DFT results

According to DFT-HSE06, a Si vacancy near the SiO2/4H-SiC interface, with SiO2 on both polar faces (0.7 Å into the 4H-SiC from interface 1, the Si face, (0001), of 4H-SiC against SiO2, at a site bonded to 3 C + 1 O) (remark: one site in one model; this method missed its lab check) has a C-13 Fermi contact hyperfine constant A_iso of the most spin-polarized atom, charge state -2 of 72.4 MHz.